epsilon-iron monosilicide | MS2 | spin contribution to the Fe magnetic moment 0.00 Bohr magnetons